silver nitrate (R3c)
functional: DFT (r2SCAN)
remark: signs depend on the cell's orientation
d22 coefficient for second-harmonic generation: -10.1 pm/V
d31 coefficient for second-harmonic generation: 7.42 pm/V
d33 coefficient for second-harmonic generation: 3.99 pm/V